First-principles data

crystal; symmetry; case; method; remark; result
monoclinic Mg₂CdSe₃; Cc; Cd on the Se site, site 4a: 0.37 0.09 0.12; r²SCAN+rVV10 with HSE06 band edges; -; "unpaired electrons (charge +3) 1; unpaired electrons (charge +2) 0.00; unpaired electrons (charge +1) 1; unpaired electrons (charge 0) 0.00"
orthorhombic CaYCuTeSe₂; Cmcm; substitutional F on the Te site, in the growth environment that most promotes this defect; r²SCAN+rVV10 with HSE06 band edges; further charges may be stable; "formation energy with Fermi level at valence band top (charge +1) 1.78 eV; formation energy with Fermi level at valence band top (charge -1) 3.61 eV"
rhombohedral C₁₂H₂₄INaO₆; R3̄; (011̄2) face, top layer H, then H, H (out of HC), HC₂O (out of H₂C₂O), O, H, HC (out of H₃C) and H, from the bulk band edges; r²SCAN+rVV10; -; electron affinity 0.07 eV
tetragonal ErCo₂Si₂; I4/mmm; (103) face, top layer Co, then Si; r²SCAN; -; surface energy 2.00 J/m²
HgCd7Te8; F-43m; (110) surface, ending in Cd4Te4 over HgCd3Te4, from the bulk band edges; r²SCAN+rVV10; -; ionization energy 5.44 eV
chalcopyrite BeSiN2; I-42d; Al on Be's site, in the growth that favours it most; r²SCAN with HSE06 band edges; -; "formation energy with Fermi level at valence band top (charge +1) -2.86 eV; formation energy with Fermi level at valence band top (charge 0) 1.94 eV"
monoclinic MnTeSe₄; P2/m; -; r²SCAN+rVV10; -; "layer spacing in the crystal 5.85 Å; shortest contact between layers 3.44 Å"
baddeleyite-type hafnium oxide; -; substitutional C on the O site paired with substitutional Ti on the Hf site; r²SCAN; some electrons of C_O–Ti_Hf(-3) may be the host's own; binding energy (positive if they attract) (C_O(-2) + Ti_Hf(-1) → C_O–Ti_Hf(-3)) -0.48 eV
monoclinic Ag₂TeS₃; Cc; H interstitial, in the growth environment that most promotes this defect; r²SCAN with HSE06 band edges; further charges may be stable; "formation energy with Fermi level at valence band top (charge +1) 0.06 eV; formation energy with Fermi level at valence band top (charge 0) 1.43 eV; formation energy with Fermi level at valence band top (charge -1) 2.77 eV"
L12 TiIr₃; Pm3̄m; (110) face, top layer TiIr, then 2 Ir and, on the other side, top layer 2 Ir, then TiIr; r²SCAN; -; "mean surface energy 3.02 J/m²; mean tensile surface stress averaged over directions 2.1 N/m"
monoclinic IrP₂ (iridium diphosphide); P2₁/c; (010) face, top layer P, then Ir; r²SCAN; -; theoretical gap at face 0.11 eV
In7AlAs8; F-43m; Ni on In's site, site 4a at 0 0 0; r²SCAN+rVV10 with HSE06 band edges; -; emission width at 300 K (hole capture at charge -1) 0.18 eV
cubic Sc₁₂Fe₆Sn; Im3̄; -; r²SCAN; -; formation energy -0.09 eV per atom
orthorhombic NbAu; Cmme; (111) face, top layer Nb, then Au; r²SCAN; -; work function 4.25 eV
tetragonal LaAgOTe; P4/nmm; substitutional Zr on the La site; r²SCAN with HSE06 band edges; -; "unpaired electrons (charge +1) 0.00; unpaired electrons (charge 0) 1; unpaired electrons (charge -1) 0.00"
rhombohedral Sr₃WO₆ (tristrontium tungstate); R3̄; substitutional F on the O site, on the 18f position with (x, y, z) = (0.03, 0.18, 0.41); r²SCAN with HSE06 band edges; further charges may be stable; "unpaired electrons (charge +1) 0.00; unpaired electrons (charge 0) 1"
monoclinic CuAlTeSe; Cc; substitutional Fe on the Cu site, in the growth environment that most promotes this defect; r²SCAN with HSE06 band edges; -; "formation energy with Fermi level at valence band top (charge +2) 0.19 eV; formation energy with Fermi level at valence band top (charge +1) -0.01 eV; formation energy with Fermi level at valence band top (charge 0) 0.91 eV; formation energy with Fermi level at valence band top (charge -1) 3.56 eV; formation energy with Fermi level at valence band top (charge -2) 5.93 eV"
orthorhombic PNF₂; Cmc2₁; substitutional S on the F site, in the growth environment that most promotes this defect; r²SCAN+rVV10 with HSE06 band edges; -; "formation energy with Fermi level at valence band top (charge +1) 0.07 eV; formation energy with Fermi level at valence band top (charge 0) 2.02 eV; formation energy with Fermi level at valence band top (charge -1) 5.33 eV"
tetragonal AgAuF₄ (silver tetrafluoroaurate); I4/mcm; (112) face, top layer F, then 2 F; r²SCAN; -; surface energy 0.31 J/m²
monoclinic Ag₂CdSnSe₃S; Cm; Ag vacancy, in the growth environment that most promotes this defect; r²SCAN+rVV10 with HSE06 band edges; -; "formation energy with Fermi level at valence band top (charge +1) 1.09 eV; formation energy with Fermi level at valence band top (charge 0) 0.81 eV; formation energy with Fermi level at valence band top (charge -1) 0.86 eV"
monoclinic Ca₅(BO₃)₃F; Cm; substitutional Er on the Ca site, crystallographic site 4b, atomic coordinates (0.11, 0.38, 0.29); r²SCAN with HSE06 band edges; -; "unpaired electrons outside 4f shells (charge +1) 0.00; unpaired electrons outside 4f shells (charge 0) 1; unpaired electrons outside 4f shells (charge -1) 0.00"
MgPd2Cu; Fm-3m; (111) surface, ending in half a plane of Mg over Pd; r²SCAN; -; surface energy 1.71 J/m²
monoclinic BaCr(PO₄)₂; C2/m; (100) face, top layer O, then O; r²SCAN; -; tensile surface stress averaged over directions 2.2 N/m
monoclinic Fe(BF₄)₂ (iron(II) tetrafluoroborate); C2/m; (110) face, top layer F, then F and B, from the bulk band edges; r²SCAN+U+rVV10; -; ionization energy 7.94 eV
β-silver metavanadate; Cm; native Ag interstitial, at the chemical potentials of the host's decomposition phases; r²SCAN with HSE06 band edges; further charges may be stable; formation energy with Fermi level at valence band top (charge +1) -1.26 eV
ZnSe (zinc selenide); -; substitutional W on the Zn site; DD-RSH-CAM; -; emission width at 300 K (electron capture at charge +2) 0.35 eV
Ge2SiAs3; C2/m; -; r²SCAN+rVV10; -; "exfoliation energy 18.1 meV/Å²; exfoliation energy 62 meV/atom; layer ionisation energy 5.59 eV; layer electron affinity 3.85 eV"
monoclinic Pb₂Ti₃O₈; C2/m; substitutional Nb on the Ti site, 4h site at (0, 0.26, 0.5); r²SCAN+rVV10 with HSE06 band edges; further charges may be stable; "unpaired electrons (charge +1) 0.00; unpaired electrons (charge 0) 1"
orthorhombic Cs₂SO₄ (cesium sulfate); Pnma; substitutional Na on the Cs site, 4c site (0.01, 0.25, 0.2), most favorable growth conditions for this defect; r²SCAN with HSE06 band edges; -; "formation energy with Fermi level at valence band top (charge +1) -0.60 eV; formation energy with Fermi level at valence band top (charge 0) 0.54 eV; formation energy with Fermi level at valence band top (charge -1) 7.17 eV; formation energy with Fermi level at valence band top (charge -2) 14.42 eV"
orthorhombic Li₂MgBr₄; Cmmm; native Br interstitial, in the growth environment that most promotes this defect; r²SCAN with HSE06 band edges; -; "formation energy with Fermi level at valence band top (charge +1) 1.23 eV; formation energy with Fermi level at valence band top (charge 0) 3.56 eV; formation energy with Fermi level at valence band top (charge -1) 6.61 eV"
monoclinic Ho₂Si₄CN₆; P2₁/c; substitutional O on the N site, 4e site (0.26, 0.53, 0.78); r²SCAN with HSE06 band edges; 4f levels left out; "transition level above valence band (+1/-1) 3.51 eV; transition level below conduction band (+1/-1) 0.91 eV"
monoclinic Cu₃GaAl₂Se₆; C2; -; r²SCAN; -; "energy above hull 1 meV/atom; cohesive energy 3.77 eV/atom; density 5.03 g/cm³"